First-principles data

1. Sn2Ge6TeSSe6 in Cm, No. 8: SevenNet-l3i5 (machine-learned potential) (remark: doubtful: it includes the strain energy of another functional's geometry) formation energy -0.25 eV/atom
2. 3R-MoSSe in R3m: PBE+D3(BJ) formation energy -0.85 eV/atom
3. BiSbTe3 in P2/m, No. 10, two-dimensional structure, thickness 1 layer: PET-OMat-S+D3(BJ) (machine-learned potential) formation energy -0.10 eV/atom
4. Y2C2IBr, two-dimensional structure: PET-MAD-S 1.6 (machine-learned potential) formation energy -1.28 eV/atom
5. WMo3S8 in Cm, No. 8, two-dimensional structure, thickness 1 layer: r2SCAN+D3(BJ) formation energy -0.96 eV/atom
6. rhombohedral LaAlO3: DFT (PBE) formation energy -3.27 eV/atom [observed: formation enthalpy -1801.6 kJ/mol (perovskite, 298 K)]
7. TiMo3N4 in P-6m2, No. 187: DFT (LDA) (remark: doubtful: it includes the strain energy of another functional's geometry) formation energy -1.15 eV/atom
8. Ti2TaNiPd2Ge3 in Amm2, No. 38: PET-OMat-S (machine-learned potential) formation energy -0.56 eV/atom